With r2SCAN, we obtain for the (131) surface of Bi2WO6 (Pca21) (remark: may be polar) a surface energy of 1.08 J/m².

Calculations on rhombohedral SnAg₃Te₃ (R3̄, #148) with r2SCAN yield a formation energy of -0.07 eV per atom.

Calculations on orthorhombic V₃BO₆ (Pnma, #62) with r2SCAN (remark: the magnetic order is undecided) yield a largest atomic moment of 1.55 μB, a magnetisation of 0.74 T and a lead of parallel spins over the best other order of 3 meV per magnetic atom.

When CaO (Fm-3m) is measured, the mean surface energy is 1.31 J/m² (298 K, surface enthalpy). With r2SCAN+rVV10, we obtain for the (213̄0) surface plane of hexagonal quicklime (CaO) (P6₃/mmc, #194) a surface energy of 1.00 J/m².

Calculations on rhombohedral CoFe₆Si (R3̄m, #166) with r2SCAN yield a density of 7.66 g/cm³, an energy above competing phases of 15 meV/atom, a cohesive energy of 4.84 eV/atom and a states at Fermi level of 0.57 per eV per atom.

Calculations on tetragonal BiIn₂Ca (P4/mmm, #123) with r2SCAN+rVV10 yield a formation energy of -0.46 eV per atom.

With HSE06 with spin-orbit coupling, we obtain for defect chalcopyrite cadmium indium telluride an excess of the least direct gap over the band gap by HSE06 with spin-orbit coupling of 0.00 eV and a narrowing of HSE06's band gap by spin-orbit coupling of 0.32 eV.

With r2SCAN, we obtain for Ni2Ir (Cmcm) a spin polarisation of the current, negative for the minority spin of -4 %, a lowest plasma frequency of any direction of 3.82 eV, a highest plasma frequency of any direction of 5.76 eV, a resistivity times mean free path of 6.8 10⁻¹⁶ Ω m², a resistivity times mean free path, along the best axis of 5.5 10⁻¹⁶ Ω m² and a resistivity times mean free path, along the worst axis of 10.3 10⁻¹⁶ Ω m².

Calculations on orthorhombic PtErGe (Pnma, #62) with r2SCAN with the coupling to phonons yield a Sommerfeld coefficient γ in r2SCAN of 3.96 mJ/(mol K²).

With r2SCAN, we obtain for orthorhombic TaThN₃ (Pnma, #62) a formation energy of -1.71 eV per atom.

With r2SCAN, we obtain for monoclinic RbO₆ (C2/c, #15) a volume of 15.3 Å³ per atom.

With HSE06, we obtain for cubic cadmium polonide (CdPo) (F4̄3m, #216) a formation energy of -0.41 eV per atom.

Calculations on LiCuGa2Te4 (I-4) with strained cells' levels (r2SCAN, without spin-orbit coupling) yield an electrons' deformation potential of 4.2 eV.

Calculations on tetragonal SnCdCuAgSe₄ (I4̄, #82) with HSE06 yield a lattice thermal conductivity in its best direction at 300 K by the Boltzmann equation in HSE06 of 2.12 W/(m K).

Calculations on triclinic W₂Bi₃SbO₁₂ (P1, #1) (temperature: 900, doping: 19) with a constant relaxation time in r2SCAN with spin-orbit coupling yield a Seebeck coefficient with 10¹⁹ electrons per cm³ at 900 K from the bands alone of -465 μV/K and a Seebeck coefficient with 10¹⁹ holes per cm³ at 900 K from the bands alone of 545 μV/K.

With r2SCAN, we obtain for tetragonal Cu₂Ag₂O₃ (I4₁/amd, #141) a formation energy of -0.51 eV per atom.